Q: What does optB86b-vdW give for NaZr3Te6 (space group P-3m1)?
A: The V/N is 29.0 Å^3/atom.

Task: estimate the r2SCAN result for CaNi5 (space group P6/mmm, #191).
Answer: V/N 13.3 Å^3/atom

Q: What does r²SCAN+rVV10 give for SrLaO2(O2) (space group Amm2, #38)?
A: The V/N is 16.4 Å^3/atom.

Q: What does r²SCAN+U give for Bi7Cu16MnO32 (space group C2)?
A: The V/N is 11.4 Å^3/atom.